h-BN-like ZnO with 8.33% Cd substitution on the cation sublattice, layers constrained to be planar, pinned to the wurtzite polymorph's (0001) surface mesh, biaxial in-plane strain of +3%, cation disorder from a single Zn44Cd4O48 SQS by HSE06 on r2SCAN+rVV10 geometries (remark: not checked against measurements) -> energy relative to the wurtzite film 145.5 meV per formula unit
diffusion of the pair of substitutional Zr and a vacancy on Si sites along the (114)[1-10] symmetric tilt grain boundary in C11b WSi2 by RPBE (remark: not checked against measurements) -> migration barrier (along [1-10]) 3.50 eV, migration barrier (along [22-1]) 5.38 eV, migration barrier in the easiest direction minus the bulk's 1.85 eV
perovskite CaTiO3 with 2 Ca replaced by Pb in a supercell of 8 formula units, one stress-free SQS supercell, P42mc symmetry, a_pc ≤ b_pc ≤ c_pc by DFT (LDA) (remark: not checked against measurements) -> lattice constant a 3.795 Å, lattice constant b 3.795 Å, lattice constant c 3.843 Å, volume per formula unit 55.34 Å³
tetragonal (P42/nmc) HfO2 with Tm on 12.5% of the cation sites and compensating vacancies on 3.12% of the O sites, stress-free, one quasi-random Hf28Tm4O62 cell by HSE06 on r2SCAN+rVV10 geometries (remark: not checked against measurements; the tetragonal cell is distorted, and is tetragonal only on average; 4f levels left out) -> calculated band gap (counting any defect levels) 5.97 eV
a-In–Ga–Zn–O with cation ratio In:Ga:Zn = 3:2:1, In atom (bonded to 5 O; to 6 O without the defect; 3.09 Å from the defect) at interstitial H (charge -1; as a hydroxyl; nearest metals Ga at 2.3 Å, Ga at 2.5 Å, In at 2.6 Å, In at 3.1 Å and In at 3.2 Å) by LAK on r2SCAN geometries (remark: such values missed their lab check, which had only other elements; a learned potential made the glass; metals trap two of the electrons, and in HSE06 such forms are almost never as stable as charge +1; includes a lasting rearrangement of the glass) -> quadrupole coupling C_Q of ¹¹⁵In -345 MHz
amorphous-phase ZnSnO3, reaction Sn-O + HF → Sn-F + H-O of one molecule with one Sn-O bond, for cleavage of one 2.05 Å bond selected for a low transition-state energy, where the attacked Sn has 6 O neighbors and the departing O has 3 Sn neighbors, with angles of 109° and 144° to the bond at that O by rev-vdW-DF2 on r2SCAN+rVV10 geometries (remark: barely checked against measurements; a learned potential made the glass; probably about 0.2 eV too low, to judge by coupled cluster on molecules; the search is unsure in glasses with a metal; the attacked bond doesn't fully break; the energy may include a settling of the glass) -> transition-state energy (relative to the free gas and the empty glass) 0.11 eV
monoclinic ZrO2, C-for-O substitution neighboring a Ti-for-Zr substitution, charge +4, at a 3-fold site of O, C1 symmetry, local vibrational mode: the 2nd highest of 2, mainly a stretch of O-C by HSE06 at r2SCAN's lattice (remark: its lab check passed, but had no case like this; the structure may be metastable in r2SCAN) -> harmonic wavenumber 1356 cm-1
Cl on O's site in amorphous In-Ga-Zn oxide (In:Ga:Zn = 4:2:3) by DFT-r2SCAN (remark: a learned potential made the glass; not checked against measurements; a lower hop is often missed; one hop doesn't show how mobile it is) -> standard deviation over sites of the lowest single-hop barrier (charge +1, Cl moves to another place) 0.52 eV
low-cristobalite SiO2(101) (single-silanol coverage: 4.9 nm⁻²), band of the antisymmetric C-H stretch of CH3 bonded to C (4 modes per cell) at the reacting site after the step O-SiMe3* + SiH2(NEt2)2 → O-SiH2(NEt2)* + SiMe3(NEt2) (earlier: SiMe3(NMe2) binds at O-H and loses NMe2 as HNMe2), A_cell = 1.6 nm² by rev-vdW-DF2 (remark: such values missed their lab check in r2SCAN+rVV10; the product may have lower forms) -> harmonic wavenumber (intensity-weighted mean) 3012 cm-1
SiH2Cl2(ads) on TiSi2(111) (C54 phase, Si-terminated, precovered with CH3CH(CH3)O at 4.4 × 10¹⁴ cm⁻²), lateral cell area: 1.36 nm² by rev-vdW-DF2 (remark: the surface itself rearranges; the layer rearranges into a lower form than its reference; an adsorbed state may be short-lived; the search may have missed a lower arrangement of the layer) -> net Bader charge on the adsorbate 0.00 e, work function change on adsorption -0.09 eV, highest harmonic wavenumber of the adsorbate 2214 cm-1
β-Si3N4(10-10) passivated by 4.5 NH2 and 4.5 NH per nm², etch step (*N)2SiF2 + HF(g) + NH3(g) → (*N)SiF3 + *NH + NH3(g) (HF breaking the Si-N back bond, with NH3 as the proton's relay; once the site has reacted with 1 HF), A = 1.32 nm² per surface cell by r2SCAN+rVV10 (remark: not checked against measurements; a proton is already shared or passed in the adsorbed state) -> co-adsorption energy of both molecules before reaction (negative if bound) -1.61 eV
AlN (wurtzite), Ca content 25% and Sn content 25% of cation sites, zero external stress, random alloy modelled by one Al24Ca12Sn12N48 SQS, no domain walls by r2SCAN+rVV10 (remark: not checked against measurements) -> piezoelectric constant e33 1.62 C/m², piezoelectric constant e31 -0.63 C/m², piezoelectric constant e15 -0.39 C/m², piezoelectric constant e31,f of a clamped film -1.38 C/m²
V_O with NH added, near the amorphous SiO2/amorphous InGaZnO4 interface, a-InGaZnO4 side of interface 1, d = 6.4 Å by DFT-r2SCAN (remark: one site in one model; shallow levels aren't counted; the passivant doesn't stay bonded at the defect; a nearby site is lower; a lower state of another sort isn't counted; includes a wider rearrangement of the stack; a more oxidized form may be more stable) -> stable charge with the Fermi level at the VBM of amorphous InGaZnO4 6 e
one additional S atom incorporated in an amorphous Ti42Si8N50 matrix, in one cell, at the highest saddle of the easiest endless path, with nearby atoms Ti 2.36, Ti 2.54, N 2.55, Ti 2.56, N 2.64, Ti 2.67, Ti 2.74, Ti 2.98 Å away by DFT-r2SCAN (remark: a learned potential made the glass; no mode is imaginary here, as the unstable one also moves the host) -> vibrational frequency of S in the fixed host (lowest of three modes) 234 cm⁻¹, vibrational frequency of S in the fixed host (middle of three modes) 260 cm⁻¹, vibrational frequency of S in the fixed host (highest of three modes) 380 cm⁻¹
Pb2ZrTiO6 (No. 160), Fe-for-Pb substitution, site 3a, first coordination shell 9 × O, average site–O distance 2.77 Å by DD-RSH-CAM (remark: not converged with the cell's size; a lower state may be missing; less sure for a partly filled d or f shell; a charge may not be stable; the carriers may be the host's own; this method missed its lab check) -> transition level above valence band (-1/-2) 3.32 eV, transition level below conduction band (-1/-2) 1.10 eV
wurtzite GaN (P63mc), Fe on Ga's site next to Zn on Ga's site, net spin 4 μB at charge 0 and 5 μB at charge -1, in a metastable form at charge 0 by HISS (remark: such values missed their lab check) -> emission width at 0 K (electron capture at charge 0) 0.43 eV
a-In–Ga–Zn–O with cation ratio In:Ga:Zn = 1:3:2, Zn atom (bonded to 3 O; to 4 O without the defect; 2.06 Å from the defect) at an O vacancy (charge 0; the missing O was bonded to 1 In, 2 Ga and 1 Zn; nearest metals In at 1.6 Å, Ga at 2.0 Å, Zn at 2.1 Å, Ga at 2.2 Å and Zn at 3.6 Å) by DFT-r2SCAN (remark: not checked against measurements; a learned potential made the glass; with the core hole its sign may differ) -> initial-state Zn 1s binding-energy shift (relative to its element's mean in the defect-free film) 0.75 eV, initial-state Zn 1s binding-energy shift (relative to the same atom without the defect) 0.59 eV
CdSe (No. 186), Li on Cd's site at the I2 stacking fault on (0001), charge state -1, relative to its bulk site on the lower-energy side of the polar fault by PBEsol on rescaled r2SCAN geometries (VASP) (remark: not checked against measurements; uncertain by about 0.01 eV from the potential step across the fault) -> site energy (0.4 Å from the fault's middle towards the cation face, in cubic stacking) 0.022 eV, site energy (3.1 Å from the fault's middle towards the anion face, in cubic stacking) 0.044 eV, site energy (4.0 Å from the fault's middle towards the cation face, in hexagonal stacking) 0.005 eV
a-In–Ga–Zn–O with cation ratio In:Ga:Zn = 1:1:2, O atom (bonded to 1 In, 1 Ga and 1 Zn; 3.42 Å from the defect) at an O vacancy holding one H (charge +1; as H on metal; the missing O was bonded to 1 Ga and 2 Zn; nearest metals Ga at 1.9 Å, Zn at 1.9 Å, Zn at 2.5 Å, Ga at 3.3 Å and Zn at 3.4 Å) by DFT-r2SCAN (remark: such values missed their lab check; a learned potential made the glass; the sign means little, as η is near 1) -> quadrupole coupling C_Q of ¹⁷O 4.81 MHz, field-gradient asymmetry η 0.94
bare tetragonal SrTiO3(001), SrO-ended, after 9.9 O per nm² were each replaced by 2 F, A = 1.21 nm² per surface cell by r2SCAN+rVV10 (remark: a rebuilt layer, which a real surface needn't reach) -> highest occupied level of the slab's upper half (relative to vacuum) -5.76 eV, lowest unoccupied level of the slab's upper half (relative to vacuum) -2.78 eV
(-111)-oriented HfF4 surface, top Hf atom (originally bonded to 6 F) carrying 4 H (the surface has 4 F fewer), A = 1.78 nm² per surface cell by r2SCAN+rVV10 -> Bader charge of the Hf atom 2.46 e, total Bader charge of the ligands -2.14 e, outward displacement of the Hf atom -0.82 Å, length of the Hf atom's shortest bond to the surface 2.11 Å, number of the Hf atom's remaining bonds to the surface 2
Mo-for-Ni substitution at the Σ5 (310)[001] STGB of fluorite NiSi2, lowest-energy site, one solute atom per 0.92 nm² by DFT-r2SCAN -> shortest Mo-Si distance from the solute 2.46 Å, shortest Mo-Ni distance from the solute 2.75 Å, Bader charge of the Mo solute 0.37 e, Hirshfeld magnetic moment of the Mo solute 0.00 μB, Voronoi volume of the Mo solute 13.1 Å³
HfZrO4 (No. 7), Mg-for-Hf substitution neighboring a W-for-Hf substitution, polar orthorhombic phase, Hf and Zr in alternate (001) planes, charge -2, spin 1, about C1 symmetry, nucleus: W with 7 O at 2.02 to 2.29 Å, part of the defect and with the most spin by DD-PBE0 on HSE06 geometries -> net spin on the atom (in its Voronoi cell) 1.501 electrons
bare ZrN(100) following chlorine adsorption, 14.3 × 10¹⁴ cm⁻² Cl added, reaction 1/2 Cl2(g) → Cl(surface), A = 0.84 nm² per surface cell by rev-vdW-DF2//r2SCAN+rVV10 (remark: not checked against measurements; a rebuilt layer, which a real surface needn't reach; its electronic state is in doubt; the slab may be too thin; this coverage is unstable against its neighbours, or a lower structure was missed) -> mean reaction energy (from zero up to this coverage) -2.14 eV, mean reaction energy (from 9.5 per nm² up to this coverage) -1.20 eV